Calculated properties

[r2SCAN+rVV10] I41/amd CaCrO4(100) on Cmcm CsCuO(010): interface separation energy = 0.522 J/m², smallest cross-interface atomic separation = 2.80 angstrom, interface dipole = 3.23 eV
[r2SCAN+rVV10] P63/mmc Os(0001) on Pnma Sb2Se3(100) (remark: this method failed a lab check: work of separation): interface separation energy = 1.95 J/m²
[r2SCAN+rVV10 with HSE06 band edges] orthorhombic CaNb2O4(010)/hexagonal molybdenum diselenide (0001) junction: band offset VBM(CaNb2O4) − VBM(MoSe2) = 1.18 eV, band offset CBM(CaNb2O4) − CBM(MoSe2) = 1.87 eV
[r²SCAN] Mo3Ti on amorphous HfO2 (remark: a learned potential made the glass; this method failed a lab check: effective work function on HfO₂): effective work function of the metal on the dielectric = 3.79 eV
[r2SCAN+rVV10] Pm-3m VTc(110) on Im-3m W(110), fit 2: interface separation energy = 5.86 J/m², smallest cross-interface atomic separation = 2.50 angstrom, contact potential difference Φ(VTc) − Φ(W) = -0.199 eV
[r2SCAN+rVV10] trigonal Rb2PtC2(10-10)/rhombohedral antimony telluride (0001) interface: interface separation energy = 0.364 J/m², smallest cross-interface atomic separation = 3.66 angstrom, interface dipole = -2.53 eV
[r2SCAN+rVV10] cubic LaNi2(111)/cubic indium antimonide (110) interface, coincidence cell 2: smallest cross-interface atomic separation = 2.46 angstrom, interface dipole = -1.25 eV
[r2SCAN+rVV10 with HSE06 band edges] orthorhombic Sr2PdO3(001)/cubic gallium arsenide (111)B junction: band offset VBM(Sr2PdO3) − VBM(GaAs) = -0.972 eV, band offset CBM(Sr2PdO3) − CBM(GaAs) = -0.247 eV
[r2SCAN+rVV10 with HSE06 band edges] tetragonal Ga2AsP(100) [zincblende (110)]/cubic boron arsenide (110) junction: band offset VBM(Ga2AsP) − VBM(BAs) = -0.404 eV, band offset CBM(Ga2AsP) − CBM(BAs) = -0.399 eV
[r²SCAN] Ir3Si/amorphous zirconia stack (remark: a learned potential made the glass; this method failed a lab check: effective work function on HfO₂): effective work function of the metal on the dielectric = 4.63 eV
[HSE06 with spin–orbit coupling] interface of GaAs1−xSbx (x = 0.3125) with aluminum arsenide (substrate: GaAs(001)): band offset CBM(AlAs) − CBM(GaAs0.6875Sb0.3125) = -0.00422 eV, band offset VBM(GaAs0.6875Sb0.3125) − VBM(AlAs) = 1.07 eV, computed energy gap of GaAs0.6875Sb0.3125 = 0.909 eV, computed energy gap of AlAs = 1.97 eV
[r2SCAN+rVV10] hexagonal Nb4AlC3(0001)/fcc gold(111) interface: interface separation energy = 3.87 J/m², smallest cross-interface atomic separation = 2.70 angstrom, contact potential difference Φ(Nb4AlC3) − Φ(Au) = -0.583 eV
[r2SCAN+rVV10] P3112 V6C5(0001) on P63/mmc Ti2AlC(0001): interface separation energy = 6.22 J/m², smallest cross-interface atomic separation = 2.13 angstrom, contact potential difference Φ(V6C5) − Φ(Ti2AlC) = 0.528 eV
[r2SCAN+rVV10] orthorhombic Sr2SnS4(100)/tetragonal germanium dioxide (100) interface: interface separation energy = 0.305 J/m², smallest cross-interface atomic separation = 2.62 angstrom, interface dipole = -0.672 eV
[r2SCAN+rVV10 with HSE06 band edges] Fm-3m NbN(100) on Ia-3 AgSbF6(100) (remark: this method failed a lab check: a barrier's change between two metals on one substrate): n-type Schottky barrier = 0.177 eV, p-type Schottky barrier = 3.16 eV
[r2SCAN+rVV10] cubic cadmium sulfide (110)/cubic rubidium oxide (111) interface: interface separation energy = 0.319 J/m², smallest cross-interface atomic separation = 3.32 angstrom, interface dipole = 2.63 eV
[r2SCAN+rVV10] Fm-3m InTe(100) on P-4m2 AlInP2(001) [zincblende (100)], fit 2: smallest cross-interface atomic separation = 2.50 angstrom, interface dipole = 0.0186 eV
[r2SCAN, harmonic] TiTe [P6_3/mmc, hexagonal]: r2SCAN wavenumber of the lowest Γ-point optical phonon (negative when imaginary) = 118 cm^-1, highest zone-centre mode frequency from r²SCAN, neglecting LO–TO splitting = 247 cm^-1, lowest r2SCAN phonon frequency at zone-boundary points q = G/2 (negative if imaginary) = -48 cm^-1, max. imag. phonon freq. (r2SCAN, listed as negative, 0 if none) = -48 cm^-1, highest lattice vibrational frequency from the r2SCAN meta-GGA = 249 cm^-1
[r2SCAN+rVV10] Fd-3m C(100) on P21/c TaON(100): interface separation energy = 2.77 J/m², smallest cross-interface atomic separation = 1.42 angstrom, interface dipole = 0.601 eV
[r2SCAN+rVV10 with HSE06 band edges] rhombohedral zinc hexafluorostannate (01-12)/tetragonal magnesium fluoride (100) junction, coincidence cell 2: band offset VBM(ZnSnF6) − VBM(MgF2) = 0.695 eV, band offset CBM(ZnSnF6) − CBM(MgF2) = -2.61 eV
[r2SCAN+rVV10] hexagonal Zr5Al3C(10-10)/cubic gallium phosphide (100) interface: smallest cross-interface atomic separation = 2.40 angstrom, interface dipole = 0.489 eV
[r2SCAN+rVV10] rhombohedral thallium bismuth sulfide (0001)/trigonal zirconium disulfide (0001) interface: interface separation energy = 0.196 J/m², smallest cross-interface atomic separation = 3.22 angstrom, interface dipole = -0.855 eV
[r2SCAN+rVV10] cubic lanthanum monosulfide (100)/rock-salt magnesium oxide (100) interface, coincidence cell 2: smallest cross-interface atomic separation = 2.68 angstrom, interface dipole = 0.179 eV
[r2SCAN+rVV10] tetragonal yttrium pyrogermanate (100)/cubic beryllium sulfide (111)A interface, coincidence cell 3: interface separation energy = 1.79 J/m², smallest cross-interface atomic separation = 1.50 angstrom, interface dipole = -0.355 eV
[r2SCAN+rVV10] P-3m1 BaMg2As2(10-11) on I-42d CuInSe2(101): interface separation energy = 0.614 J/m², smallest cross-interface atomic separation = 2.34 angstrom, interface dipole = -1.03 eV
[r2SCAN+rVV10] C15 NdMg2(100)/cubic titanium nitride (100) interface: interface separation energy = 1.71 J/m², smallest cross-interface atomic separation = 2.11 angstrom, contact potential difference Φ(NdMg2) − Φ(TiN) = 0.818 eV
[r2SCAN+rVV10 with HSE06 band edges] Cmcm MgTi2O5(110) on Pnma SrCO3(101): band offset VBM(MgTi2O5) − VBM(SrCO3) = -0.691 eV, band offset CBM(MgTi2O5) − CBM(SrCO3) = -2.64 eV
[r2SCAN+rVV10] F-43m CdTe(110) on C2/m CuNbO3(110), fit 2: interface separation energy = 0.542 J/m², smallest cross-interface atomic separation = 2.23 angstrom, interface dipole = -0.669 eV
[r²SCAN] bismuth/amorphous silica stack (remark: a learned potential made the glass): effective work function of the metal on the dielectric = 4.07 eV, electrode work function (WF) after interface cleavage = 4.06 eV, ideal work of separation with unrelaxed surfaces = 0.052 J/m²
[r2SCAN+rVV10] R-3 La4Ti3O12(0001) on P63/mmc MoSe2(0001): interface separation energy = 0.494 J/m², smallest cross-interface atomic separation = 3.24 angstrom, interface dipole = -0.200 eV
[r2SCAN+rVV10] tetragonal CuMnAs(100)/monoclinic Ba2Bi2O5(100) interface (remark: this method failed a lab check: work of separation): interface separation energy = 1.07 J/m²
[an estimate of the branch point (r2SCAN+rVV10)] AlIn2N3 [Cmc2_1, orthorhombic]: charge neutrality level above the VBM = 1.84 eV